Calculated properties

crystal  symmetry  case  functional  remark  result
α-quartz silica  -  carbon substituting for silicon neighboring boron substituting for silicon, most stable configuration of each charge state  r2SCAN  the pair may not be bound; its two charges lie on unlike sites or axes; not checked against measurements  transition level above valence band (0/-1) 2.30 eV; pressure coefficient of the transition level's height above the valence band (0/-1) -206 meV/GPa; pressure coefficient of the transition level's depth below the conduction band (0/-1) 299 meV/GPa
interstitial H in a stack of amorphous SiO2 between TaN(001) electrodes with 4.0 extra O per nm²  -  interface 1, 8.2 Å from the electrode's outer plane, in the amorphous SiO2 film, 8.0×10¹³ /cm²  r2SCAN  one site in one model  number of Bader electrons that the electrode gains from the defect -0.62; Bader charge of the H atom -0.70 e; length of the H atom's shortest bond, to Si 1.47 Å
the reaction CH2OH* → CHOH* + H* on Si-terminated IrSi(011) (axes b < a < c)  -  -  optB88-vdW//rev-vdW-DF2  not checked against measurements  reaction energy (each species adsorbed separately) 0.23 eV
amorphous SiCN:H with a hydrogen content of 21 at.% (simulation cell Si46N32C26H28)  -  one Xe atom, bottleneck in one cell, ring of 10 Si + 5 C + 5 N, center 1.66 Å from the closest atom of the pristine glass, closest contact d(Xe–H) = 2.37 Å  rev-vdW-DF2 on r2SCAN+rVV10 geometries  not checked against measurements; the glass is a bond-switching model; counted from a lower form of the glass  barrier to permeation (highest point of the easiest path through the glass, relative to the free gas) 3.90 eV; barrier to diffusion (highest point of the easiest path through the glass, relative to the lowest site) 4.23 eV
gallium  Cmcm, #63  -  r2SCAN with spin–orbit coupling  not checked against measurements; the lattice has imaginary phonons at 295 K in one or more functionals  ballistic conductance per area (across the (001) plane) 1.22 ×10¹⁵ S/m²; ballistic conductance per area (across the (100) plane) 0.896 ×10¹⁵ S/m²; ballistic conductance per area (across the (010) plane) 0.975 ×10¹⁵ S/m²; ballistic conductance per area (across the (110) plane) 0.914 ×10¹⁵ S/m²; ballistic conductance per area (across the (101) plane) 1.09 ×10¹⁵ S/m²; ballistic conductance per area (across the (011) plane) 1.16 ×10¹⁵ S/m²
the reaction CH2C(O)CHC(C)O* → CH2C(O)CC(C)O* + H* on Mo(321)  -  -  r2SCAN+rVV10//rev-vdW-DF2  not checked against measurements  reaction energy (each species adsorbed separately) -0.11 eV
InGaZnO4  P2/m  Os on Ga's site, Ga and Zn ordered in rows, charge +2, spin 1/2, about Cs symmetry, nucleus: O with 1 Os at 1.98 Å and 3 In at 2.25 to 2.28 Å, 1.98 Å from the atom with the most spin  HSE06  -  isotropic ¹⁷O hyperfine coupling a -3.12 MHz; axial ¹⁷O hyperfine coupling b (A∥ = a + 2b) -9.71 MHz; quadrupole coupling eQVzz/h of ¹⁷O -3.77 MHz; field-gradient asymmetry η 0.43; net spin on the atom (in its Voronoi cell) 0.058 electrons; net s spin on the atom (in its PAW sphere) 0.001 electrons
reaction Ir(CH2CHCH2)3(g) → Ir(s) + 3 CH2CCH2(g) + 3/2 H2(g)  -  -  ωB97M(2) with measured sublimation enthalpies  the same calculation in ωB97M-V missed its lab check  reaction enthalpy at 298 K 4.23 eV